HfSnS2Te2 (Cm), As substituting for Te (site 3 of 3), 1 in 12 by PET-OMat-S (machine-learned potential) → substitutional energy 0.96 eV
orthorhombic VFe3 (No. 69) by GGA-PBEsol (remark: doubtful) → density of states N(E) averaged over approximately EF ± 0.4 eV 1.003 states/eV per atom, near-EF spin polarization -33.86 %, largest atomic spin magnetic moment 2.083 μ_B
Sc3SnO (Pm-3m) by HSE → density of states N(E) averaged over approximately EF ± 0.4 eV 0.787 states/eV per atom
tetragonal Fe5Si (No. 123) by HSE (remark: doubtful: it includes the strain energy of another functional's geometry) → formation energy -0.06 eV/atom